Calculated properties

At the r²SCAN level, Eu2HF4 [R-3m, rhombohedral] shows a cell volume per atom of 14.3 Å³/atom.
At the GGA-PBE level, SmRu2 [R-3m, rhombohedral] shows a ρ of 10.61 g/cc, a signed distance to the hull of all other phases (positive above) of 6 meV per atom and a N(E_F) of 1.08 per eV per atom.
According to DD-r2SCANH, MgC2 [P42/mnm, tetragonal] has a minimum direct energy gap less the fundamental gap with the dielectric-dependent hybrid DD-r²SCANH of 0.18 eV.
According to r2SCAN+U, CoAsO4 [P3121, trigonal] has a formation energy per atom of -1.23 eV per atom.
At the r2SCAN+U level, FeVF4 [P21/c, monoclinic] shows a formation energy per atom of -2.77 eV per atom.
According to GGA-PBE, PbMnO3 [P63/mmc, hexagonal] has a formation energy per atom of -1.43 eV per atom.
In the lab, MnO2 (phase not stated) shows a formation enthalpy of -519.7 kJ/mol, or -1.795 eV/atom (298 K). According to r2SCAN+U, MnO2 [Pbca, orthorhombic] has a formation energy per atom of -1.79 eV per atom.
At the HSE level, Rb2Ag2SnTe4 [Fmm2, orthorhombic] shows a total magnetic moment per atom of 0.00 μB/atom.
At the r2SCAN+U+rVV10 level, V2O2(OH)3 [Cm, monoclinic] shows a total magnetic moment per atom of 0.30 μB/atom.
At the DD-r2SCANH level, Be3H4ClF [P1, triclinic] shows a calculated E_g of 9.22 eV.
According to r2SCAN+rVV10, CsLiF2 [C2/c] has a formation energy per atom of -3.06 eV per atom.
At the r²SCAN level, CuCr2Se2SCl [P41, tetragonal] shows a maximum on-site magnetic moment of 2.90 μB and a lowest energy among non-FM spin configurations, referenced to FM of 12 meV per magnetic atom.
According to HSE, LiScSe2 [I-42d, tetragonal] has a calculated lowest direct bandgap of 3.64 eV.
When Co2VO4 (spinel, Fd-3m) is measured, the saturation moment per atom is 0.03 μB. According to r2SCAN+U+rVV10, Co2VO4 [I41/amd, tetragonal] has a maximum on-site magnetic moment of 2.59 μB and a volume magnetization μ_0M of 0.80 T.
At the r²SCAN level, Ca2CdPb [Fm-3m, cubic] shows a calculated E_g of 0.00 eV.
According to HSE, KSnS3 [P-1, triclinic] has a calculated E_g of 2.30 eV.